DFT results

| Crystal | Symmetry | Theory | Spectral reflectance R(λ) at 450 nm [%] | Spectral reflectance R(λ) at 550 nm [%] | Spectral reflectance R(λ) at 633 nm [%] | Spectral reflectance R(λ) at 650 nm [%] |
|---|---|---|---|---|---|---|
| HfNa2Se4Sn | P2/m | r2SCAN+rVV10 | 24 | 37 | 38 | 38 |
| GaRhSrZn2 | P4/mmm | r2SCAN | 47 | 40 | 39 | 39 |
| Nb2MoIr | P4/mmm | r2SCAN | 56 | 64 | 68 | 69 |
| Co2Pt | I4/mmm | r2SCAN | 67 | 67 | 68 | 68 |